Compound	Space group	System	Method	Remark	Surface formation energy [J/m^2]
Rb4Pd2O(AsO4)2(110) surface	P42/m	-	r2SCAN+rVV10	perhaps lowered by a distortion	0.3
Ni8Ga7Ge(12-32) surface	R3	no spin	r2SCAN meta-GGA	-	1.6
CoMnN(110) surface	P4/mmm	-	r2SCAN meta-GGA	-	1.3
Al2(CN2)3	R-3c	(11-20) surface	r2SCAN meta-GGA	-	0.7
Cs2ScInSn3	Pnma	(001) surface	r2SCAN meta-GGA	-	0.1
Y3Fe5O12	Ia-3d	(110) surface	r2SCAN+U	-	1.9
In2TeSe(11-24) surface	P-6m2	-	r2SCAN+rVV10	-	0.6
Ba2TiVO6	I41/amd	(100) surface	r2SCAN meta-GGA	-	1.1
TlNiO3(001) surface	Pnma	-	r2SCAN meta-GGA	-	1.1
TiVMnC(110) surface	I4mm	-	r2SCAN meta-GGA	-	2.3
Cs6O(NO3)(N3)3	R-3c	(11-23) surface	r2SCAN+rVV10	perhaps lowered by a distortion	0.2
Ti3Mo13(011) surface	Amm2	-	r2SCAN meta-GGA	-	3.2
CdPo(100) surface	F-43m	-	r2SCAN meta-GGA	-	0.2
Th4AuAs3	Cmcm	(101) surface	r2SCAN+rVV10	-	1.1
Ba2As(110) surface	I4/mmm	-	r2SCAN+rVV10	-	0.4
GaAsSe(102) surface	Pnma	-	r2SCAN meta-GGA	-	0.3
Nb2V5MnSiB4(001) surface	P4cc	-	r2SCAN meta-GGA	-	2.8
Sr2CdO3(01-12) surface	P-3m1	-	r2SCAN+rVV10	-	0.8
Fe5Ga2Al(112) surface	I4/mmm	-	r2SCAN meta-GGA	-	1.8
Al2IrO6(0001) surface	P-31c	-	r2SCAN meta-GGA	-	1.0
LaCuO3	Pm-3m	(110) surface	r2SCAN meta-GGA	may be polar	2.2
Cr2FeP3(100) surface	P21/c	-	r2SCAN meta-GGA	-	1.5
K8Pb2O7(O2)	P1	(10-1) surface	r2SCAN meta-GGA	-	0.4
NO2	P1	(100) surface	r2SCAN+rVV10	may be polar	0.3
YZr4O9	P1	(1-11) surface	r2SCAN meta-GGA	may be polar	1.1
AgGe4As3(221) surface	P-43m	-	r2SCAN meta-GGA	-	0.4
TaNb5WBi(010) surface	Pmm2	-	r2SCAN meta-GGA	-	2.0
K5NaHg3PbSn2(120) surface	Amm2	-	r2SCAN+rVV10	-	0.4
Sn(PO4)Cl(110) surface	C2/c	-	r2SCAN meta-GGA	-	0.6
ScZr2NbFe8	R3m	(10-17) surface	r2SCAN+rVV10	-	2.7
Mn3Co4Al	Im-3m	(211) surface	r2SCAN meta-GGA	-	2.7
α-NiS(11-22) surface	P63/mmc	-	r2SCAN meta-GGA	may be polar	1.1